DFT results

According to r²SCAN, Mn₂Co₂₁B₆ (Fm3̄m) has a G of 89 GPa and a modulus of elasticity of 232 GPa.

At the an optimally tuned hybrid (PBE-based) level, corundum-type Ga₂O₃ shows a tuned SR EXX fraction of 25.2 % and a Wannier spread Ω of the orbital used for tuning of 1.19 Å².

At the r²SCAN level, Ni₇RhGe₈ (P1̄) shows a net spin moment of 0.00 Bohr magnetons per atom.

According to r²SCAN, a (102)-oriented surface of stannite Cu₂HgGeTe₄ (remark: on (102), next to Ge and Te) has a dissociative adsorption barrier of gas-phase H₂ (r2SCAN) of 0.951 eV, a transition-state (TS) energy for H₂ splitting at the r2SCAN level of 0.95 eV and a r2SCAN dissociative adsorption energy of H₂ (adjacent fragments) of 0.04 eV.